crystal & symmetry & functional & remark & result \\
\hline
Hf2Zr3TiN6 & P-62m & GGA-PBEsol & - & bulk modulus B 269 GPa \\
MgTeO4 & I-4 & HSEsol & doubtful & directional harmonic mean hole mass ⟨1/mh*⟩⁻¹ 7.565 m_e \\